Q: What does HSE06 give for TaSbO₅ (P2/c)?
A: The mean atomic volume is 11.8 Å³/atom.

Q: What does LDA give for Sc₂AsP (R-3m)?
A: The formation energy is -1.53 eV per atom.

Task: estimate the r2SCAN result for Mo₆Ru₃PtN₂ (P-6m2).
Answer: mean atomic volume 13.2 Å³/atom

Task: estimate the r2SCAN result for Ru₂ZrSn (Fm-3m).
Answer: mean atomic volume 16.6 Å³/atom

Q: What does r2SCAN give for Co4IrPt4 (C2/m)?
A: The K0 is 234 GPa.

Task: estimate the r2SCAN+rVV10 result for the (10-14) CaMg₄Te₅ surface (R-3m).
Answer: surface formation energy 0.56 J m⁻²

Q: What does r2SCAN give for Zr₄AlC₂ (Cmcm)?
A: The magnetic moment is 0.00 Bohr magnetons per atom.

Q: What does r2SCAN+rVV10 give for the (001) surface of CuAu2TaTe4 (Pma2)?
A: The surface formation energy is 0.47 J m⁻².

Q: What does r2SCAN+rVV10 give for Nd₅B₄C₄Se₂S₃ (Cmce)?
A: The formation energy is -1.31 eV per atom.

Q: What does r2SCAN+rVV10 give for tetragonal double perovskite Sr₂GaSbO₆?
A: The formation energy is -2.55 eV per atom.

Q: What does r2SCAN+rVV10 give for NiTiF8 (C2/c)?
A: The magnetic moment is 0.00 Bohr magnetons per atom.

Q: What does PBEsol give for the (100) Nb₃Se₂S₄ surface (P4₂/n)?
A: The work function φ is 5.10 eV.

Q: What does r2SCAN give for La₄Y₂O₉ (P2₁/c)?
A: The magnetic moment is 0.00 Bohr magnetons per atom.

Q: What does r2SCAN give for SrNd₂O₄ (Pnma)?
A: The K0 is 87 GPa.

Task: estimate the r2SCAN result for the (312) Zr₂Ge surface (I4/mcm).
Answer: surface formation energy 1.99 J m⁻²

Q: What does r2SCAN give for Hf₆O (R-3)?
A: The magnetic moment is 0.00 Bohr magnetons per atom.

Task: estimate the r2SCAN result for the (012) Ta₃WSi₂ surface (Fmm2).
Answer: surface formation energy 3.00 J m⁻²

Q: What does HSE06 give for Ba₄Zn₅As₄O₃ (C222₁)?
A: The calculated lowest direct bandgap is 0.93 eV.

Task: estimate the r2SCAN result for In₄AlN₅ (P2₁).
Answer: rigidity modulus 68 GPa and Young's modulus 179 GPa

Task: estimate the r2SCAN result for La4Sn2NF (Pmn21).
Answer: formation energy -1.59 eV per atom

Q: What does r2SCAN give for Co₂SiN₃ (Cmc2₁)?
A: The mean atomic volume is 10.2 Å³/atom.

Q: What does r2SCAN+rVV10 give for GeSeS (P2₁/c)?
A: The mean atomic volume is 25.7 Å³/atom.

Q: What does r2SCAN give for MnRhP (P-62m)?
A: The formation energy is -0.74 eV per atom.

Task: estimate the r2SCAN result for CsTa₁₄W₂Si₁₆N₄₀ (Amm2).
Answer: percentage of total facet area from the dominant form in the equilibrium morphology 92 % and weighted surface energy γ̄ (Wulff shape) 0.29 J m⁻²

Q: What does HSE06 give for Tl₂Sn₂S₅ (C2/c)?
A: The calculated lowest direct bandgap is 2.19 eV and the calculated band gap including spin-orbit coupling is 2.10 eV.
When Tl2Sn2S5 (C2/c) is measured, the band gap is 1.17 eV.

Q: What does r2SCAN give for Mg₂PtO₄ (P4₁22)?
A: The formation energy is -2.01 eV per atom.

Q: What does r2SCAN give for Ti₂FeCo₃Ga₂ (Pn-3m)?
A: The K0 is 161 GPa.

Task: estimate the r2SCAN+rVV10 result for CsSc₈Si₂Te₈ (P2/m).
Answer: magnetic moment 0.00 Bohr magnetons per atom

Task: estimate the HSE06 result for Ti₆Sn₄W₃MoO₃₂ (P1).
Answer: calculated lowest direct bandgap 3.63 eV and calculated band gap including spin-orbit coupling 3.56 eV

Q: What does r2SCAN give for Sr₃BiCuTi₃O₁₂ (R3c)?
A: The mean atomic volume is 12.0 Å³/atom.

Task: estimate the r2SCAN result for Li₂La₈Si₆O₂₄(O₂) (P-6).
Answer: magnetic moment 0.00 Bohr magnetons per atom

Q: What does r2SCAN give for Heᵢ in HfNb₅S₈ (Pm)?
A: The He–host binding energy for a single guest atom is 0.25 eV, the ΔV on adding one He atom is 4.1 Å³ and the change in total magnetization of the cell upon insertion of one He atom is 0.00 μB.